At the DFT-PBE level, 21R-SiC (R3m) shows a theoretical direct gap Eg,dir of 2.943 eV. When SiC (cubic, F-43m) is measured, the smallest direct gap is 6.0 eV (300 K).

At the DFT (LDA) level, Pb2GeSe3 (P-3m1) shows a bulk modulus K of 62 GPa.

According to DFT-r2SCAN, InAuO (P-42m, #111) has a ΔEf of -0.23 eV per atom.

According to EAM (force field), α-iron has a bulk modulus K of 166 GPa. Experimentally, Fe (Im-3m) has a bulk modulus of 169.8 GPa (bcc).

According to DFT-PBEsol, InVCSn (P3m1, #156) (at 1.5 GPa) has a near-Fermi-level density of states (DOS, window half-width ≈ 0.2 eV) of 0.647 states/eV per atom, a spin polarisation near the Fermi level of 20.30 % and a maximum local spin moment of 0.259 μB.

At the DFT-HSE06 level, Li2TaNbO6 (P4/m, #83) shows a theoretical direct gap Eg,dir of 3.625 eV.

According to DFT-PBE, MnFe4Pd2Ni3 (P4mm, #99) has an a-axis lattice constant of 2.647 Å, a cell parameter along the c axis of 17.94 Å, a ρ_calc of 8.817 g/cm^3 and an average distance from each atom to its closest neighbor of 2.559 Å.

At the DFT-PBE level, NiCuAl2 (Cm, #8) shows an average nearest-neighbor distance at the 12-coordinate Ni site of 2.649 Å.

At the DFT-HSE06 level, Pb2Zn2Se3Te (Pm, #6) shows a theoretical direct gap Eg,dir of 1.673 eV.

At the SevenNet-l3i5 (machine-learned potential) level, Sc4In3N7 (C2/m, #12) (+1% uniaxial strain along [010]) shows a volume of 12.3 A^3/atom.

At the DFT-PBEsol level, GeSiO4 (P21/c) shows an average electron effective mass of 0.36 mₑ.

At the DFT-PBE level, Ga5P3As2 (R3m, #160) shows an average electron effective mass of 0.06 mₑ.